NaLiTe (space group P4/nmm, No. 129); PBEsol on HSE06 bands + SOC; electron mobility (directional average, 300 K): 52.66 cm2/V·s; mobility of electrons within the basal plane at T = 300 K: 49.41 cm2/V·s; c-axis electron mobility at 300 K: 59.14 cm2/V·s
Au5Ag (space group P-62m, No. 189); DFT (r2SCAN) (remark: without LO-TO splitting); highest-frequency Γ mode without LO–TO splitting: 143 1/cm